Calculated properties

At the r2SCAN on HSE06 geometries level, a Zr(Hf)-W(Hf) pair in baddeleyite-type HfO2 (charge 0, spin 1, about C1 symmetry, nucleus: Hf with 7 O at 2.04 to 2.25 Å, 3.41 Å from the atom with the most spin) shows a net spin on the atom (in its Voronoi cell) of 0.006 electrons.

According to DD-PBE0 on HSE06 geometries, a Sc(Si)-Cl(C) pair in 4H-SiC (4H polytype, charge +1, spin 1/2, on the quasi-cubic site of C and the quasi-cubic site of Si, about Cs symmetry, nucleus: Cl with 3 Si at 2.24 to 2.53 Å and 1 Sc at 2.49 Å, part of the defect, 2.53 Å from the atom with the most spin) has a net spin on the atom (in its Voronoi cell) of 0.024 electrons.